First-principles data

PBEsol on r²SCAN+rVV10 geometries gives a freestanding Hf0.5Zr0.5O2 membrane with (100) faces and 3 cation layers, derived from the monoclinic P21/c polymorph (alternating Hf and Zr planes, bare surfaces) (remark: not checked against measurements; it may have no barrier to the lower form; only metastable) a surface energy (mean of both faces) of 2.08 J/m^2, an E_rel (reference: bulk monoclinic P21/c) of 1185.6 meV per cation and an absolute vacuum-level difference between the two surfaces of 1.06 eV.
r²SCAN+rVV10 gives a free-standing (100) slab of tetragonal (P42/nmc) ZrO2 with 10 cation layers (indices defined for lattice constants 3.6, 3.6, 5.2 Å, nothing adsorbed) (remark: not checked against measurements; it may have no barrier to the lower form; only metastable) a surface energy (mean of both faces) of 1.86 J/m^2, an E_rel (reference: bulk monoclinic P21/c) of 494.6 meV per cation, an energy relative to the most stable structure found for this film of 55 meV per cation and an absolute vacuum-level difference between the two surfaces of 0.00 eV.
r²SCAN+rVV10 gives a freestanding HfO2 membrane with (010) faces and 6 cation layers, derived from the monoclinic P21/c polymorph (1×2 in-plane supercell, unpassivated) (remark: not checked against measurements) a surface energy (mean of both faces) of 1.80 J/m^2, an E_rel (reference: bulk monoclinic P21/c) of 492.2 meV per cation and an absolute vacuum-level difference between the two surfaces of 0.00 eV.